Calculated properties

HfTaAl₄ (space group F4̄3m), neutral vacant Hf site (Va_Hf), 48-atom cell, from the pure elements / LDA (remark: doubtful: it includes the strain energy of another functional's geometry) / formation energy E_f 2.95 eV
AuCu₅Sn₄Bi₂ (space group P3m1), neutral vacant Sn site (Va_Sn) (site 3 of 4), 36-atom cell, from the pure elements / MACE-MPA-0 (machine-learned potential) / formation energy E_f 1.32 eV
ZrCu₅Al₇ (space group C2), neutral vacant Al site (Va_Al) (next to 7 Al, 6 Cu and 1 Zr), 26-atom cell, from the pure elements / MACE-MPA-0 (machine-learned potential) / formation energy E_f 1.55 eV
Ta₃MoS₆Se₂ (space group Imm2), neutral N in an interstitial position (Nᵢ), 24-atom cell, from the pure elements / r2SCAN+D3(BJ) / formation energy E_f 1.40 eV